* TlPdAs (C2/m, no. 12), (001) face: r2SCAN meta-GGA work function 3.4 eV
* CuHf<sub>4</sub>Ge<sub>4</sub> (C2/m, no. 12), (112) face: r2SCAN meta-GGA work function 4.3 eV
* RuO<sub>3</sub> (ruthenium trioxide) (P6<sub>3</sub>22, no. 182), (10-11) face: r2SCAN meta-GGA work function 6.9 eV
* Ir<sub>3</sub>Si (I4/mcm, no. 140), (103) face: r2SCAN meta-GGA work function 5.0 eV
* Ti<sub>2</sub>Zr (P6/mmm, no. 191), (10-12) face: DFT-LDA work function 3.9 eV
* Ca2HgN (P63/mmc), (10-12) surface: r2SCAN meta-GGA work function 2.3 eV
* Zn<sub>3</sub>CuRh<sub>2</sub> (Cmmm, no. 65), (100) face: r2SCAN+rVV10 work function 4.7 eV
* GaPtZr<sub>4</sub> (P4/mcc, no. 124), (100) face: r2SCAN meta-GGA work function 3.8 eV
* Mg3CuAu4 (P4/mmm), (110) surface: r2SCAN meta-GGA work function 4.2 eV
* MgZn2-type Ru<sub>2</sub>Zr, (11-20) face: r2SCAN meta-GGA work function 4.2 eV
* NbBaS<sub>3</sub> (P6<sub>3</sub>/mmc, no. 194), (11-20) face: r2SCAN+rVV10 work function 4.2 eV
* CaPdZn (Pnma), (201) surface: r2SCAN meta-GGA work function 3.2 eV